* As4Ca3U (I4/mmm): r2SCAN+rVV10 theoretical band gap 0.55 eV
* Li2O7P2Pd (Imma): DFT-HSE06 theoretical band gap 3.15 eV